## L12 Zr<sub>3</sub>Al
r²SCAN results
shear modulus: 59.1 GPa
Young's modulus: 149 GPa
Poisson ratio: 0.26
density: 5.95 g/cm³
hydrostatic bulk modulus: 102 GPa
universal anisotropy index: 0.66
expt.: Young's modulus 135 GPa (L1_2), density 5.971 g/cm³ (X-ray density)

## Cl2 Cs1 F2 K1 [I4mm, tetragonal]
r2SCAN shifted to the HSE06 gap results
computed onset above band gap: 0.11 eV
onset of direct absorption at 10 per μm: 4.90 eV
direct absorption at 589 nm: 0.00 per μm
efficiency of an ideal solar cell 0.5 μm thick by direct absorption: 0.0 %

## LuFe<sub>2</sub>B<sub>2</sub> (lutetium iron boride) [I4/mmm, tetragonal]
r²SCAN results
mean Bader basin volume (Lu): 12.1 Å³
mean Bader basin volume (Fe): 10.9 Å³
mean Bader basin volume (B): 10.5 Å³

## Ti<sub>2</sub>NbPd intermetallic [P4/mmm, tetragonal]
r²SCAN results
quadrupole coupling size (Nb): 65.2 MHz
highest NQR line (Nb): 10.9 MHz
field gradient Vzz (Pd): -9.54 ×10²¹ V/m²
field gradient's asymmetry (Pd): 0.00
quadrupole coupling size (Pd): 152 MHz
highest NQR line (Pd): 45.7 MHz

## MgRhSn<sub>3</sub> intermetallic [C2/m, monoclinic]
r²SCAN results
states at Fermi level with spin-orbit coupling: 0.31 per eV per atom

## Al2 Cu1 Ga1 Hf3 Rh2 [Amm2, orthorhombic]
r²SCAN results
elastic constant (C44): 82.7 GPa
elastic constant (C55): 103 GPa
elastic constant (C66): 104 GPa

## LaHfNbO<sub>6</sub> (lanthanum hafnium niobium oxide) [P-31c, trigonal]
r²SCAN results
computed band gap: 4.29 eV

## RbNaMg<sub>2</sub>Sb<sub>2</sub> (rubidium sodium magnesium antimonide) [P4mm, tetragonal]
r2SCAN+rVV10 results
distance to the next valence band: 0.00 eV

## CsPuIrO<sub>6</sub> (cesium plutonium iridium oxide) [C2/m, monoclinic]
r²SCAN results
site moments (Ir): -0.36 μB

## C9H6AuClN3PS3 [P-1]
r2SCAN+rVV10 results
mean Bader charge (Au): 0.13 e
mean Bader charge (C): 0.02 e
mean Bader charge (P): 2.14 e
mean Bader charge (N): -1.25 e
mean Bader charge (H): 0.13 e
mean Bader charge (S): 0.35 e

## C<sub>18</sub>H<sub>15</sub>NO<sub>5</sub> [Cc, monoclinic]
r2SCAN+rVV10 shifted to the HSE06 gap results
onset of direct absorption at 1 per μm: 4.16 eV
computed onset above band gap: 0.03 eV
onset of direct absorption at 10 per μm: 5.05 eV
direct absorption at 589 nm: 0.00 per μm
efficiency of an ideal solar cell 0.5 μm thick by direct absorption: 0.0 %

## LaAg<sub>5</sub>Se<sub>4</sub> (lanthanum silver selenide) [Immm, orthorhombic]
r²SCAN results
absorption of a small sphere in water (400 to 700 nm): 6.1 μm²/μm³
absorption of a small sphere in water (700 to 1350 nm): 2.3 μm²/μm³

## Sr<sub>4</sub>Bi<sub>2</sub>O<sub>9</sub> (strontium bismuth oxide) [P2<sub>1</sub>/c, monoclinic]
r2SCAN shifted to the HSE06 gap results
refractive index at long wavelengths: 2.07
electronic permittivity: 4.27
refractive index at 589 nm: 2.20
birefringence at long wavelengths: 0.015
birefringence at 589 nm: 0.032
onset of direct absorption at 1 per μm: 2.58 eV

## Y<sub>10</sub>Sn<sub>3</sub>As<sub>3</sub> (yttrium tin arsenide) [P-62m, hexagonal]
r²SCAN results
mean Bader basin volume (Y): 19.3 Å³
mean Bader basin volume (Sn): 39.8 Å³
mean Bader basin volume (As): 34.6 Å³

## Ge2 S1 Sc6 Te3 [C2/m, monoclinic]
r²SCAN results
electrons per atom (filled shells, Sc 3d): 1.8
band centre from the Fermi level (filled shells, Sc 3d): -2.68 eV
electrons per atom (filled shells, Ge 4s): 1.4
band centre from the Fermi level (filled shells, Ge 4s): -8.64 eV
electrons per atom (filled shells, Ge 4p): 3.4
band centre from the Fermi level (filled shells, Ge 4p): -2.15 eV

## P3 Sb1 Sr6 [P2<sub>1</sub>/m, monoclinic]
r2SCAN+rVV10 results
nearest neighbours (Sr–P): 2.95 Å
nearest neighbours (Sr–Sb): 3.38 Å

## Ti<sub>2</sub>VMo<sub>3</sub> intermetallic [Cmmm, orthorhombic]
r²SCAN results
states at the Fermi level per eV per atom of its element (Ti 3d): 1.32
states at the Fermi level per eV per atom of its element (V 3d): 1.10
states at the Fermi level per eV per atom of its element (Mo 4d): 1.23

## Ge2 Ni3 Si1 Ti3 [P-62m, hexagonal]
r²SCAN results
volume: 13.4 Å³/atom

## BiZn<sub>2</sub>ScO<sub>6</sub> (bismuth zinc scandium oxide) [R3, rhombohedral]
r2SCAN + SOC results
r2SCAN gap with the coupling: 1.80 eV

## tin sesquiselenide [Pnma, orthorhombic]
r2SCAN+rVV10 results
remark: elastically unstable
elastic constant (C44): 18.1 GPa
elastic constant (C55): 19.9 GPa
elastic constant (C66): -4.3 GPa

## MoCrIr6 [P4/mmm]
r²SCAN results
plasma frequency: 6.00 eV
rms Fermi velocity: 5.88 ×10⁵ m/s
resistivity times mean free path: 8.68 ×10⁻¹⁶ Ω m²
lowest plasma frequency: 5.94 eV
highest plasma frequency: 6.04 eV
resistivity times mean free path along best axis: 8.58 ×10⁻¹⁶ Ω m²

## germanium(IV) sulfate [C2/c, monoclinic]
r2SCAN+rVV10 results
mean Bader charge (Ge): 2.59 e
mean Bader charge (S): 4.00 e
mean Bader charge (O): -1.32 e

## Ag4 Ge1 Sb3 Te8 [R-3m, rhombohedral]
r2SCAN+rVV10 results
formation energy: -0.09 eV/atom

## C7H13Cl2N3O2 [P21]
r2SCAN+rVV10 results
nearest neighbours (H–N): 1.03 Å
nearest neighbours (C–H): 1.08 Å
nearest neighbours (C–O): 1.21 Å
nearest neighbours (C–C): 1.36 Å
nearest neighbours (H–Cl): 2.06 Å

## Bi<sub>6</sub>FeNb<sub>3</sub>O<sub>18</sub> (bismuth iron niobium oxide) [P1, triclinic]
HSE results
computed least direct gap: 3.69 eV
computed band gap with spin-orbit coupling: 3.53 eV

## As1 H1 O5 Te1 [P2<sub>1</sub>/c, monoclinic]
r2SCAN+rVV10 results
formation energy: -1.19 eV/atom

## La2Ni9In [Cmmm]
r²SCAN results
mean Bader charge (La): 1.43 e
mean Bader charge (Ni): -0.33 e
mean Bader charge (In): 0.14 e

## palmierite-type Ba<sub>3</sub>Nb<sub>2</sub>O<sub>8</sub> [R-3m, rhombohedral]
r²SCAN results
bulk modulus: 74 GPa

## K<sub>2</sub>ScUSe<sub>4</sub> (potassium scandium uranium selenide) [P2/m, monoclinic]
r2SCAN+rVV10 results
electrons per atom (filled shells, Se 4p): 4.8
band centre from the Fermi level (filled shells, Se 4p): -3.69 eV

## vanadium oxytrifluoride [Cm, monoclinic]
HSE results
computed least direct gap: 4.88 eV
computed band gap with spin-orbit coupling: 4.84 eV

## yttrium manganite [P2<sub>1</sub>/c, monoclinic]
r2SCAN+U results
electron mass (at 4° from c): 1.1 m_e
electron mass (at 4° from the normal to the bc plane): 3.7 m_e
electron mass (along b): 5.2 m_e

## Hf3Zr3FeSn2 [P-62m]
r²SCAN results
magnetisation: 0.059 T
spin polarisation at Fermi level: -13 %